DFT results

[r2SCAN] Cs2ZrO3 (Cmcm, no. 63): ratio of bulk modulus to shear modulus = 2.33, compressional wave velocity = 3.77 km/s, transverse sound velocity = 1.97 km/s, mean sound velocity vm = 2.20 km/s, Debye temperature TD = 235 K, minimum lattice thermal conductivity κ_min = 0.55 W m-1 K-1
[r2SCAN] Ti4Cu2Ga5 (P2/m, no. 10): V/N = 15.0 Å³ per atom
[r2SCAN shifted to the HSE06 gap + spin-orbit coupling] LaBiV2O8 (I-4m2, no. 119): direct absorption onset at α = 1 μm⁻¹ = 4.42 eV, theoretical energy difference ΔE (absorption onset minus band gap) = 0.22 eV, direct absorption onset at α = 10 μm⁻¹ = 4.45 eV, α_direct at λ = 589 nm = 0.00 per μm, maximum theoretical PV efficiency for a 0.5-micrometer-thick absorber (direct absorption only) = 0.0 %
[r2SCAN] NaIn5S8 (F-43m, no. 216): mean Bader charge on sodium atoms = 0.84 e, mean Bader charge on indium atoms = 1.44 e, mean Bader charge on sulfur atoms = -1.01 e